Simulation summary

HSE06 run on Sr2NbO4 [I4/mmm], at 5 GPa finished: density of states within about 0.2 eV of the Fermi energy = 0.274 states/eV per atom
r2SCAN+rVV10 run on rhombohedral Sc3Pb2 [R-3m] finished: density of states within about 0.2 eV of the Fermi energy = 1.148 states/eV per atom
WC run on CaOs2As2 [I4/mmm] finished: density of states within about 0.2 eV of the Fermi energy = 0.329 states/eV per atom
PBEsol run on trigonal In2NAs [P3m1], under biaxial strain of +3% in the (10-10) plane, other dimensions fixed finished: density of states within about 0.2 eV of the Fermi energy = 0.213 states/eV per atom, ⟨vF⟩ = 3.353 10⁵ m/s, intraband plasma frequency ωp (isotropic average) = 2.306 eV, ρ × λ (directional average) = 44.79 10⁻¹⁶ Ω m², E(ε) − E(0) = 20.09 meV per atom, average of the two in-plane principal stresses (tension taken as positive) = 4.653 GPa
PBEsol run on cubic HfPtNiGa [F-43m] finished: density of states within about 0.2 eV of the Fermi energy = 0.619 states/eV per atom, ⟨vF⟩ = 4.345 10⁵ m/s
LDA run on tetragonal VAgGa [P4/nmm] finished: density of states within about 0.2 eV of the Fermi energy = 0.449 states/eV per atom
HSE06 run on B2 LuZn finished: density of states within about 0.2 eV of the Fermi energy = 0.540 states/eV per atom, ⟨vF⟩ = 6.304 10⁵ m/s
MS-PBEl run on Cu2ZrP2 [P-3m1], +3% uniaxial strain along [0001] finished: density of states within about 0.2 eV of the Fermi energy = 0.148 states/eV per atom, E(ε) − E(0) = 6.368 meV per atom, longitudinal stress in uniaxial tension (+) or compression (−) = 5.445 GPa
r2SCAN+rVV10 run on MgIr2In [Fm-3m] finished: density of states within about 0.2 eV of the Fermi energy = 0.269 states/eV per atom, ⟨vF⟩ = 9.683 10⁵ m/s
r2SCAN+SOC run on tetragonal CaRuCoAs2 [I-4m2] finished: density of states within about 0.2 eV of the Fermi energy = 0.393 states/eV per atom
r²SCAN run on IrIn2 [C2/m], +4.5% biaxial strain in the (001) plane, other dimensions held finished: density of states within about 0.2 eV of the Fermi energy = 0.480 states/eV per atom, E(ε) − E(0) = 52.84 meV per atom, average of the two in-plane principal stresses (tension taken as positive) = 7.989 GPa
HSE06 run on PtAlGe [F-43m] finished: density of states within about 0.2 eV of the Fermi energy = 0.327 states/eV per atom, ⟨vF⟩ = 9.478 10⁵ m/s, arithmetic mean of the Voigt and Reuss shear moduli = 32.89 GPa, E_VRH = 91.24 GPa, C11 = 165.8 GPa, C12 = 119.1 GPa